According to r2SCAN on HSE06 geometries, the (Mg_Al–V_O) defect complex in α-Al2O3 (space group R-3c, No. 167) (charge 0, spin 1/2, about C1 symmetry, nucleus: Al with 5 O at 1.80 to 1.96 Å, 2.91 Å from the atom with the most spin) (remark: the isotropic part lacks core polarization) has an isotropic ²⁷Al HFCC of 54.7 MHz and a ²⁷Al dipolar hyperfine coupling b (A∥ = a_iso + 2b) of 7.98 MHz.